DFT results

transition-state theory on r²SCAN+rVV10 gives MoCl5 adsorbed on a full inhibitor layer of 3-hexyne (bound by hexyne → C6H9* + ½ H2; 3.4 per nm²), less one molecule per cell, on clean W(110) (A = 1.48 nm², P = 10 Pa) (remark: not checked against measurements; with estimated vibrations) a log10 of the equilibrium site occupancy (fraction of sites) by the intact molecule at 400 °C, neglecting reactions of 0.0. transition-state theory on optB88-vdW//r²SCAN+rVV10 predicts that RuO4 adsorbed on a full inhibitor layer of butyltrihydroxysilane (bound by Si(nBu)(OH)3 + H* → SiC4H11O2* + H2O; 2.8 per nm²), less one molecule per cell, on amorphous SiO2 with 4.1 OH per nm² (1.45 nm² cell, gas at 10 Pa) (remark: not checked against measurements; one patch of a glass that a learned potential made; the slab has a lower form; with estimated vibrations) has a log10 of the equilibrium site occupancy (fraction of sites) by the intact molecule at 250 °C, neglecting reactions of -5.1. transition-state theory on r²SCAN+rVV10 predicts that methoxo(methyl)bis(methylcyclopentadienyl)hafnium adsorbed on a full inhibitor layer of pyridine (bound by pyridine → pyridine*; 2.5 per nm²), less one molecule per cell, on bare Ru(0001) (1.57 nm² cell, gas at 10 Pa) (remark: not checked against measurements; with estimated vibrations) has a log10 of the equilibrium site occupancy (fraction of sites) by the intact molecule at 250 °C, neglecting reactions of -1.3. transition-state theory on optB88-vdW//r²SCAN+rVV10 predicts that trimethylamine adsorbed on amorphous Al2O3 with 7.2 OH per nm² (1.11 nm² cell, gas at 10 Pa) (remark: not checked against measurements; one patch of a glass that a learned potential made; the slab has a lower form) has a log10 of the equilibrium site occupancy (fraction of sites) by the intact molecule at 250 °C, neglecting reactions of -0.5. transition-state theory on ωB97M-V//r²SCAN+rVV10 gives dichlorobis(cyclopentadienyl)hafnium adsorbed on a full inhibitor layer of acetylacetone (enol) (bound by Hacac + NH2* → C5H7O2* + NH3; 3.4 per nm²), less one molecule per cell, on amorphous Si3N4 with surface densities of 4.3 NH2 and 4.3 NH per nm² (A = 1.16 nm², P = 10 Pa) (remark: not checked against measurements; one patch of a glass that a learned potential made; the slab has a lower form; with estimated vibrations) a log10 of the equilibrium site occupancy (fraction of sites) by the intact molecule at 250 °C, neglecting reactions of -3.9.